First-principles data

Formula; Space group; Functional; Result
SrMnC2O6; R-3m; PBE+U; "lattice parameter a 5.071 angstrom; unit-cell parameter c 17.13 angstrom"
ordered Sn0.125Si0.875C; P3m1; LDA; "lattice parameter a 3.125 angstrom; unit-cell parameter c 20.53 angstrom; mass density 3.934 g/cc; average nearest-neighbor distance 1.887 angstrom"
CoNiB; Fmmm; GGA-PBEsol; "lattice parameter a 4.152 angstrom; b-axis lattice constant 6.935 angstrom; unit-cell parameter c 6.987 angstrom; mass density 8.480 g/cc; average nearest-neighbor distance 2.097 angstrom; minimum distance from Ni to its nearest neighbors 2.111 angstrom"
HfZrTiN3; P3m1; GGA-PBEsol; "lattice parameter a 3.136 angstrom; unit-cell parameter c 7.640 angstrom; mass density 9.176 g/cc; average nearest-neighbor distance 2.190 angstrom; minimum distance from Zr to its nearest neighbors 2.247 angstrom; longest Zr–X distance (X = first-shell neighbor) 2.284 angstrom"